Computed values

Task: estimate the HSE06@PBE result for a neutral vacant O site (next to 1 Al, 1 As and 1 Li) in monoclinic LiAlAs<sub>2</sub>O<sub>7</sub> (#5) (calculated in a cell of 33 atoms).
Answer: calculated max. energy gap near E<sub>F</sub> 4.052 eV and calculated E<sub>gap</sub> (HOMO-LUMO) 4.052 eV